{"compound": "hydroxylated monoclinic HfO2(-111), with 2.3 terminal OH and 2.3 bridging OH per nm²", "system": "reaction O-H* + MoO2Cl2 → O-MoO2Cl* + HCl at a full inhibitor layer of butanethiol (bound by BuSH + OH* → C4H9S* + H2O; 3.8 per nm²), less one molecule per cell,, 1.31 nm² cell", "method": "rev-vdW-DF2//r2SCAN+rVV10", "remark": "not checked against measurements; from a constrained structure, not a true saddle", "transition-state energy (relative to the separated reactants) [eV]": -0.66, "activation barrier (from the adsorbed state) [eV]": 1.01, "shift of the transition-state energy by the inhibitor (inhibited less uninhibited surface, each at its best site) [eV]": 0.89}
{"compound": "Mo(110), with half a layer of O in threefold hollows (2×1)", "system": "reaction [C2H6N]* + Ru(EtCp)2 → EtCp* + [C2H6N]Ru(EtCp) (Ru(EtCp)2 = bis(ethylcyclopentadienyl)ruthenium) at a full inhibitor layer of (dimethylamino)trimethylsilane (bound by SiMe3(NMe2) → SiC3H9* + C2H6N*; 1.1 per nm²), 1.82 nm² cell", "method": "optB88-vdW//r2SCAN+rVV10", "remark": "not checked against measurements; a structure isn't fully relaxed; from a constrained structure, not a true saddle; the products lie above the transition state", "transition-state energy (relative to the separated reactants) [eV]": 2.01}
{"compound": "clean (0001) facet of Ru", "system": "reaction [C6H6N]* + Al(iBu)3 → iBu* + [C6H6N]Al(iBu)2* (Al(iBu)3 = triisobutylaluminium) at a full inhibitor layer of aniline (bound by aniline → C6H6N* + ½ H2; 1.9 per nm²), 1.57 nm² of surface per supercell", "method": "optB88-vdW//r2SCAN+rVV10", "remark": "not checked against measurements; a higher saddle may lie on the way; an unconfirmed saddle", "transition-state energy (relative to the separated reactants) [eV]": -1.33, "activation barrier (from the adsorbed state) [eV]": 0.66}
{"compound": "bare W(110)", "system": "reaction Ta(NtBu)(NMe2)3 → C10H26N4Ta* + H* (by C-H scission; Ta(NtBu)(NMe2)3 = (tert-butylimido)tris(dimethylamido)tantalum) at a full inhibitor layer of aniline (bound by aniline → C6H6N* + ½ H2; 2.7 per nm²), less one molecule per cell,, 1.48 nm² cell", "method": "rev-vdW-DF2//r2SCAN+rVV10", "remark": "not checked against measurements", "transition-state energy (relative to the separated reactants) [eV]": -0.28, "shift of the transition-state energy by the inhibitor (inhibited less uninhibited surface, each at its best site) [eV]": 3.10, "reaction energy (from the separated reactants to the adsorbed products) [eV]": -1.15}
{"compound": "amorphous SiO2 with a methylated surface, used as a model of SiOCH, having 2.8 Si-CH3 and 1.4 OH per square nanometer", "system": "reaction O-H* + AlH3(NMe3) → O-AlH2(NMe3)* + H2 (AlH3(NMe3) = trihydrido(trimethylamine)aluminium) at a full inhibitor layer of (dimethylamino)trimethylsilane (bound by SiMe3(NMe2) + H* → SiC3H9* + C2H7N; 0.7 per nm²), 1.45 nm² of surface per supercell", "method": "optB88-vdW//r2SCAN+rVV10", "remark": "not checked against measurements; one patch of a glass that a learned potential made; the slab may have a lower form", "transition-state energy (relative to the separated reactants) [eV]": 0.82, "activation barrier (from the adsorbed state) [eV]": 1.53, "shift of the transition-state energy by the inhibitor (inhibited less uninhibited surface, each at its best site) [eV]": 1.22, "reaction energy (from the separated reactants to the adsorbed products) [eV]": -0.30, "reaction energy (from the separated reactants to the separated products) [eV]": -0.39}
{"compound": "clean (111) facet of Cu", "system": "reaction [C3H2N2]H* + Ru(EtCp)2 → [C3H2N2]Ru(EtCp)* + EtCpH (Ru(EtCp)2 = bis(ethylcyclopentadienyl)ruthenium) at a full inhibitor layer of imidazole (bound by imidazole → C3H3N2* + ½ H2; 6.1 per nm²), 1.48 nm² of surface per supercell", "method": "r2SCAN+rVV10", "remark": "not checked against measurements; from a constrained structure, not a true saddle", "transition-state energy (relative to the separated reactants) [eV]": 4.77, "activation barrier (from the adsorbed state) [eV]": 5.45}
{"compound": "amorphous Al2O3 with 7.2 OH per nm²", "system": "reaction O-[C3H9Si]* + InCp → O-In* + [C3H9Si]C5H5 (InCp = (cyclopentadienyl)indium) at a full inhibitor layer of (dimethylamino)trimethylsilane (bound by SiMe3(NMe2) + H* → SiC3H9* + C2H7N; 2.7 per nm²), less one molecule per cell,, 1.11 nm² cell", "method": "optB88-vdW//r2SCAN+rVV10", "remark": "not checked against measurements; one patch of a glass that a learned potential made; the slab has a lower form", "transition-state energy (relative to the separated reactants) [eV]": 1.39, "activation barrier (from the adsorbed state) [eV]": 2.43, "reaction energy (from the separated reactants to the adsorbed products) [eV]": 0.79, "reaction energy (from the separated reactants to the separated products) [eV]": 1.75}
{"compound": "hydroxylated m-ZrO2(-111) slab carrying 4.5 bridging OH per nm²", "system": "reaction Ru(acac)3 → RuC15H21O6* (in which its C bonds to the surface's O; Ru(acac)3 = tris(acetylacetonato)ruthenium), 1.33 nm² of surface per supercell", "method": "HSE06-D3(BJ)//r2SCAN+rVV10", "remark": "r2SCAN+rVV10 missed its lab check on barriers; crowded by its periodic images", "transition-state energy (relative to the separated reactants) [eV]": -1.06}
{"compound": "amorphous Si3N4 with 4.3 NH2 and 4.3 NH per nm²", "system": "reaction Mo(CO)6 → MoC6O6(NH2)* (in which the surface's Si-N bond parts, with what it took from the surface in brackets) at a full inhibitor layer of octylphosphonic acid (bound by OctPO3H2 + NH2* → PC8H18O3* + NH3; 4.3 per nm²), 1.16 nm² cell", "method": "HSE06-D3(BJ)//r2SCAN+rVV10", "remark": "not checked against measurements; from a constrained structure, not a true saddle; its edge-sharing tetrahedra may be unusually reactive; one patch of a glass that a learned potential made; other bonds change too; the slab has a lower form", "transition-state energy (relative to the separated reactants) [eV]": 7.86, "activation barrier (from the adsorbed state) [eV]": 8.38, "shift of the transition-state energy by the inhibitor (inhibited less uninhibited surface, each at its best site) [eV]": 6.98}
{"compound": "hydroxylated wurtzite ZnO(0001) (5.6 bridging OH/nm²)", "system": "reaction HfCl4 → HfCl3* + Cl* at a full inhibitor layer of butanethiol (bound by BuSH + OH* → C4H9S* + H2O; 5.5 per nm²), less one molecule per cell,, 1.44 nm² of surface per supercell", "method": "rev-vdW-DF2//r2SCAN+rVV10", "remark": "not checked against measurements; the polar slab has an unscreened field; the top may be a constrained point on the way into the layer; the top of the way in, as none of the reaction's own was located", "transition-state energy (relative to the separated reactants) [eV]": 0.72}
{"compound": "bare TiN(100) slab", "system": "reaction [C6H6N]* + SiH3(NSi2H6) → NSi2H6* + [C6H6N]SiH3* at a full inhibitor layer of aniline (bound by aniline → C6H6N* + ½ H2; 4.5 per nm²), less one molecule per cell,, 1.78 nm² of surface per supercell", "method": "r2SCAN+rVV10", "remark": "not checked against measurements; an unconfirmed saddle", "transition-state energy (relative to the separated reactants) [eV]": 0.43, "activation barrier (from the adsorbed state) [eV]": 1.64}
{"compound": "clean CoSi2(111) terminated by a Si-Co-Si trilayer", "system": "reaction [C5H14NSi]* + Ru(tmm)(CO)3 → [C5H14NSi]Ru(tmm)(CO)2* + CO (Ru(tmm)(CO)3 = tricarbonyl(trimethylenemethane)ruthenium) at a full inhibitor layer of (dimethylamino)trimethylsilane (bound by SiMe3(NMe2) → SiC5H14N* + H*; 2.7 per nm²), 1.10 nm² of surface per supercell", "method": "rev-vdW-DF2//r2SCAN+rVV10", "remark": "not checked against measurements; from a constrained structure, not a true saddle", "transition-state energy (relative to the separated reactants) [eV]": 3.19, "activation barrier (from the adsorbed state) [eV]": 3.62}
{"compound": "w-CoO(0001) with a bridging OH density of 5.7 × 10¹⁴ cm⁻² (Co native oxide model)", "system": "reaction C3H9Si* + H2O → C3H10OSi + H* at a full inhibitor layer of (dimethylamino)trimethylsilane (bound by SiMe3(NMe2) + H* → SiC3H9* + C2H7N; 2.8 per nm²), 1.40 nm² of surface per supercell", "method": "optB88-vdW//r2SCAN+rVV10", "remark": "r2SCAN+rVV10 missed its lab check on layers' densities and losses; a higher saddle may lie on the way; a lower path may exist; the saddle covers only part of the step; this method nearly closes the oxide's gap", "transition-state energy (relative to the separated reactants) [eV]": 0.77}